| Crystal | Symmetry | Case | Functional | Remark | Result | expt. |
|---|---|---|---|---|---|---|
| Ir3Ag | Cmmm | on the lattice of Pt3Ag | DFT (PBEsol) | - | density of states within about 0.2 eV of the Fermi level 1.648 states/eV per atom; mean Fermi velocity 3.055 10⁵ m/s | - |
| Ta3Ga2 | P4/mbm | - | DFT (PBE) | - | density of states within about 0.2 eV of the Fermi level 0.324 states/eV per atom | - |
| V6BiSb | P-6m2 | +3% biaxial strain in the (11-20) plane, other dimensions held | DFT (PBEsol) | - | density of states within about 0.2 eV of the Fermi level 0.834 states/eV per atom | - |
| Ti5Nb | Pmmm | - | optB88-vdW | - | density of states within about 0.2 eV of the Fermi level 1.764 states/eV per atom | - |
| Si4GeCSn2 | Cm | +1.5% biaxial strain in the (001) plane, other dimensions held | revPBE+D3(BJ) | - | density of states within about 0.2 eV of the Fermi level 0.103 states/eV per atom | - |
| alpha-Hf | - | -1% [11-20] uniaxial strain | DFT (r2SCAN) | - | density of states within about 0.2 eV of the Fermi level 0.661 states/eV per atom; mean Fermi velocity 4.598 10⁵ m/s; energy relative to the unstrained cell 1.115 meV/atom; uniaxial stress, positive in tension -1.555 GPa | - |
| TiPtTe4 | P2/m | - | SCAN | - | density of states within about 0.2 eV of the Fermi level 0.493 states/eV per atom | - |
| Nb5S4 | I4/m | - | r2SCAN+rVV10 | - | density of states within about 0.2 eV of the Fermi level 0.499 states/eV per atom | - |
| ScBN2 | P4/mmm | - | DFT (PBE) | doubtful | density of states within about 0.2 eV of the Fermi level 0.174 states/eV per atom | - |
| NaCl-type AlSb | - | pressure: 0.5 GPa | BLYP+SOC | - | density of states within about 0.2 eV of the Fermi level 0.510 states/eV per atom; mean Fermi velocity 8.786 10⁵ m/s | - |
| Co3GeSnS2 | R-3m | -1% biaxial strain in the (0001) plane | DFT (PBEsol) | - | density of states within about 0.2 eV of the Fermi level 0.643 states/eV per atom; largest spin moment on one atom 0.001 μB; energy relative to the unstrained cell 2.140 meV/atom; mean in-plane stress, positive in tension -2.244 GPa | - |
| AgIn3 | I4/mmm | - | DFT (PBEsol) | - | density of states within about 0.2 eV of the Fermi level 0.410 states/eV per atom; mean Fermi velocity 12.77 10⁵ m/s | - |
| NiSbTe4 | P2/m | under biaxial strain of -1.6% in the (010) plane | DFT (PBEsol) | - | density of states within about 0.2 eV of the Fermi level 0.598 states/eV per atom | - |
| Co5Cu | P-6m2 | +3% biaxial strain in the (0001) plane, other dimensions held | DFT (LDA) | - | density of states within about 0.2 eV of the Fermi level 0.886 states/eV per atom; spin polarisation near the Fermi level -60.30 %; largest spin moment on one atom 1.616 μB | - |
| Ta2CS | R-3m | - | DFT (PBE) | - | density of states within about 0.2 eV of the Fermi level 0.326 states/eV per atom; mean Fermi velocity 5.675 10⁵ m/s; shear modulus (Hill average) 96.76 GPa; Young's modulus (Hill average) 250.9 GPa; elastic constant C11 339.2 GPa; elastic constant C12 92.94 GPa | - |
| Ir3Co5 | Cmm2 | - | PW91 | - | density of states within about 0.2 eV of the Fermi level 1.453 states/eV per atom; spin polarisation near the Fermi level -5.42 %; largest spin moment on one atom 1.243 μB | - |
| AuIn4 | C2/m | under biaxial strain of +1% in the (100) plane | DFT (PBEsol) | - | density of states within about 0.2 eV of the Fermi level 0.400 states/eV per atom; energy relative to the unstrained cell 1.063 meV/atom; mean in-plane stress, positive in tension 0.832 GPa | - |
| Pt3Zn5 | Pmm2 | under biaxial strain of +1.5% in the (001) plane | optB88-vdW | - | density of states within about 0.2 eV of the Fermi level 0.341 states/eV per atom | - |
| rock-salt NiO | - | under biaxial strain of -1% in the (110) plane | DFT (PBE) | - | density of states within about 0.2 eV of the Fermi level 0.573 states/eV per atom; mean Fermi velocity 2.942 10⁵ m/s; spin polarisation near the Fermi level 7.04 %; largest spin moment on one atom 1.436 μB; energy relative to the unstrained cell 1.334 meV/atom; mean in-plane stress, positive in tension -2.254 GPa | unstrained NiO (Fm-3m): ordered moment = 2 μB (for Ni, bulk) |
| LiGa | Fd-3m | using the LiAl cell parameters | DFT (PBEsol) | - | density of states within about 0.2 eV of the Fermi level 0.193 states/eV per atom; mean Fermi velocity 5.919 10⁵ m/s | - |
| NiBiSbTe4 | - | 2D sheet | DFT (PBE) | doubtful | density of states within about 0.2 eV of the Fermi level 0.565 states/eV per atom; spin polarisation near the Fermi level -9.19 % | - |
| Ti2MnSn | Fm-3m | - | DFT (PBEsol) | doubtful | density of states within about 0.2 eV of the Fermi level 1.338 states/eV per atom; mean Fermi velocity 1.614 10⁵ m/s | - |
| ordered Ba0.5Sr0.5TiS3 | P-6m2 | - | DFT (PBE) | - | density of states within about 0.2 eV of the Fermi level 0.193 states/eV per atom | - |
| Hf3W3Ga2 | R32 | +1.5% biaxial strain parallel to (0001), zero out-of-plane strain | DFT (PBE) | - | density of states within about 0.2 eV of the Fermi level 1.016 states/eV per atom; energy relative to the unstrained cell 8.527 meV/atom; mean in-plane stress, positive in tension 5.091 GPa | - |